Computed values

formula & case & functional & energy of the next electron configuration found above the lowest (0.3 Å apart) [eV] & energy of the next electron configuration found above the lowest (0.35 Å apart) [eV] & energy of the next electron configuration found above the lowest (0.4 Å apart) [eV] & energy of the next electron configuration found above the lowest (0.5 Å apart) [eV] & energy of the next electron configuration found above the lowest (0.6 Å apart) [eV] \\
\hline
isolated Ar⁰–Hg⁰ atom pair & lowest-energy electronic state found & scalar-relativistic r2SCAN & 0.89 & 0.22 & 0.49 & 0.02 & 0.10 \\